Calculated properties

With DD-PBE0 on HSE06 geometries, we obtain for a germanium atom occupying an aluminum lattice site complexed with a carbon atom occupying a nitrogen lattice site in wurtzite aluminum nitride (charge -1, spin 1/2, about Cs symmetry) (remark: this charge is never the stable one) a net spin on all the Al atoms of 0.18 electrons, a net spin on all the C atoms of 0.00 electrons, a net spin on all the Ge atoms of 0.28 electrons and a net spin on all the N atoms of 0.53 electrons.
Calculations on a carbon atom occupying an aluminum lattice site complexed with a carbon atom occupying an aluminum lattice site in α-aluminium oxide (charge +3, spin 1/2, about C1 symmetry) with hybrid DFT (HSE06) yield a net spin on all the Al atoms of -0.02 electrons, a net spin on all the C atoms of 0.00 electrons and a net spin on all the O atoms of 1.02 electrons.